{"formula": "yttrium iridium silicide (Y₄Ir₇Si₆)", "sg": "Im-3m", "xc": "PET-OMAD-S (machine-learned potential)", "lowest optical phonon frequency at Γ (imaginary shown as negative) [1/cm]": 78.07}
{"formula": "ScPb2TaO6", "sg": "P4/mmm", "xc": "r²SCAN", "lattice constant a [Å]": 4.056, "unit cell dimension c [Å]": 8.197, "volumetric mass density [g/cc]": 9.065, "mean NN distance [Å]": 2.145, "shortest Pb–X distance (X in the first shell) [Å]": 2.713, "longest center-to-vertex distance in the Pb coordination polyhedron [Å]": 3.064}
{"formula": "triclinic magnesium pyrovanadate", "xc": "HSE06", "theoretical minimum direct band gap [eV]": 4.598, "directional harmonic mean hole mass ⟨1/mh*⟩⁻¹ [mₑ]": 2.996}
{"formula": "YHCl₂", "sg": "P6₃/mmc", "case": "-0.5% uniaxial strain along [1-100]", "xc": "r2SCAN+D3(BJ)", "average volume per atom [Å^3/atom]": 19.5}
{"formula": "intermetallic Cr₂Pd₃Pt₅", "sg": "Pm", "case": "spins ferromagnetic", "xc": "PBEsol", "mean density of states in a window of roughly ±0.2 eV centred on EF [states/eV per atom]": 1.387, "DOS spin polarization near EF [%]": 21.87, "maximum local spin moment [μB]": 2.352}
{"formula": "MgZn5Se2Te4", "sg": "P3m1", "case": "+2.25% uniaxial strain along [1-100]", "xc": "HSE06", "theoretical electronic band gap [eV]": 1.60}
{"formula": "cesium strontium bismuth oxide (CsSr₂BiO₅)", "sg": "Immm", "case": "on the lattice of RbSr2BiO5", "xc": "DD-RSH-CAM", "theoretical electronic band gap [eV]": 4.23}
{"formula": "sodium manganese oxide (Na₃MnO₄)", "sg": "I-42m", "xc": "r²SCAN", "theoretical electronic band gap [eV]": 1.85}
{"formula": "potassium zirconium tantalum nitride (K₂ZrTaN₆)", "sg": "I4/mmm", "xc": "optB88-vdW", "mean density of states in a window of roughly ±0.4 eV centred on EF [states/eV per atom]": 1.017}
{"formula": "Cu₃SbTe₄", "sg": "I-42m", "xc": "optB88-vdW", "remark": "doubtful: it includes the strain energy of another functional's geometry", "E_f [eV per atom]": -0.03}
{"formula": "intermetallic Ta₆Pt₇", "sg": "R-3m", "xc": "r²SCAN", "average volume per atom [Å^3/atom]": 16.5}
{"formula": "intermetallic YPb₃", "sg": "Pm-3m", "xc": "LDA (VWN)", "remark": "doubtful", "mean density of states in a window of roughly ±0.2 eV centred on EF [states/eV per atom]": 0.568, "⟨vF⟩ [10⁵ m/s]": 5.834}
{"formula": "intermetallic AgCu₂Al₃", "sg": "P-3m1", "xc": "MVS", "mean density of states in a window of roughly ±0.2 eV centred on EF [states/eV per atom]": 0.331}
{"formula": "BeHg₃TeS₃", "sg": "Amm2", "xc": "SCAN", "50th-percentile optical transition energy [eV]": 3.780}
{"formula": "intermetallic UPb", "sg": "P4/mmm", "xc": "PBEsol", "lowest optical phonon frequency at Γ (imaginary shown as negative) [1/cm]": 69.43}
{"formula": "Sn2Zn3Te2O3", "sg": "P1", "xc": "HSE06", "theoretical electronic band gap [eV]": 1.13}
{"formula": "vanadium lead carbide (V₃PbC)", "sg": "Cmcm", "case": "on the lattice of V3GeC", "xc": "vdW-DF-C09", "mean density of states in a window of roughly ±0.2 eV centred on EF [states/eV per atom]": 0.684}
{"formula": "HfSn₄S₈Se₂", "sg": "C2/m", "case": "+1.5% biaxial strain in the (001) plane", "xc": "r2SCAN+D3(BJ)", "average volume per atom [Å^3/atom]": 24.0}
{"formula": "SrLa2RuO6", "sg": "R-3", "xc": "SevenNet-l3i5 (machine-learned potential)", "K0 [GPa]": 81}
{"formula": "SrAl2ZrO6", "sg": "R32", "case": "on the lattice of BaAl2ZrO6", "xc": "HSE06", "theoretical electronic band gap [eV]": 4.97}
{"formula": "BaAg₂SiS₃Se", "sg": "P2₁", "xc": "HSE06", "theoretical electronic band gap [eV]": 1.86}
{"formula": "Ga4N3P", "sg": "R3m", "case": "at 4 GPa", "xc": "PET-OMAD-S (machine-learned potential)", "average volume per atom [Å^3/atom]": 12.9}
{"formula": "Mg₂CdS₂Te", "sg": "Cmc2₁", "case": "+4.5% biaxial strain in the (001) plane, other dimensions held", "xc": "r²SCAN", "theoretical minimum direct band gap [eV]": 2.387}
{"formula": "calcium titanium oxide (Ca₄Ti₃O₁₀)", "sg": "I4/mmm", "xc": "HSE06", "theoretical electronic band gap [eV]": 3.37}